[r2SCAN] Mg2K3F7 (space group I4/mmm): electron effective mass m* = 0.63 m_e
[r²SCAN+rVV10] TaKS4 (space group C2/c): electron effective mass m* = 0.53 m_e
[r2SCAN] CuPtSbSe3 (space group P212121): electron effective mass m* = 0.41 m_e
[r2SCAN] Rb2Cd2TeO6 (space group C2/m): electron effective mass m* = 0.38 m_e
[r²SCAN+rVV10] C6H5AlO6P2 (space group P21/c): electron effective mass m* = 6.60 m_e
[r²SCAN+U] MnLi2Br4 (space group Cmmm): electron effective mass m* = 2.00 m_e
[r²SCAN+rVV10] C12H18N2O3S (space group P-1): electron effective mass m* = 4.30 m_e
[r²SCAN+rVV10] InY2K3S6 (space group C2/m): electron effective mass m* = 0.74 m_e
[r2SCAN] Ra2OsO6H (space group Cm): electron effective mass m* = 2.20 m_e
[r²SCAN+U] ULaSr2O6 (space group P2_1/c): electron effective mass m* = 2.30 m_e
[r²SCAN+rVV10] PuICl2 (space group Cmcm): electron effective mass m* = 7.40 m_e
[r2SCAN] CaPd3O6 (space group Cmmm): electron effective mass m* = 2.20 m_e
[r2SCAN] SrBiO2Cl (space group Cmcm): electron effective mass m* = 0.72 m_e
[r2SCAN] BaBiO5As (space group P-1): electron effective mass m* = 0.94 m_e
[r²SCAN+rVV10] KPdInCl6 (space group P312): electron effective mass m* = 15.00 m_e
[r²SCAN+U] CoCaO3 (space group P-1): electron effective mass m* = 22.00 m_e
[r²SCAN+rVV10] Y2BaS4 (space group Cmcm): electron effective mass m* = 0.51 m_e
[r²SCAN+rVV10] ReCs2Br5Cl (space group I4mm): electron effective mass m* = 2.30 m_e
[r2SCAN] Nb3SbP6O24 (space group Pc): electron effective mass m* = 12.00 m_e
[r²SCAN+U] SnCrSbO6 (space group P-31c): electron effective mass m* = 0.33 m_e
[r2SCAN] AgAlSiS4 (space group I-4): electron effective mass m* = 0.44 m_e
[r2SCAN] AgRuCsH6 (space group Cm): electron effective mass m* = 0.46 m_e
[r²SCAN+rVV10] C12H8CdI2N2 (space group C2/c): electron effective mass m* = 2.30 m_e
[r2SCAN] GaTaO4 (space group C2/m): electron effective mass m* = 1.80 m_e
[r²SCAN+rVV10] PaLiK2Te4 (space group P2/m): electron effective mass m* = 11.00 m_e
[r²SCAN+U+rVV10] InMnNaCl6 (space group P4_2nm): electron effective mass m* = 0.65 m_e
[r²SCAN+rVV10] Rb3KCdCl6 (space group R-3c): electron effective mass m* = 0.53 m_e
[r2SCAN] NaLiZrSe3 (space group P21/m): electron effective mass m* = 1.20 m_e
[r2SCAN] Hf3Ca2O8 (space group C2/m): electron effective mass m* = 1.00 m_e
[r2SCAN] IrZnTeO6 (space group P-31c): electron effective mass m* = 4.20 m_e
[r²SCAN+rVV10] PuBi2Cs3S6 (space group C2/m): electron effective mass m* = 13.00 m_e
[r²SCAN+rVV10] orthorhombic NaOH: electron effective mass m* = 0.51 m_e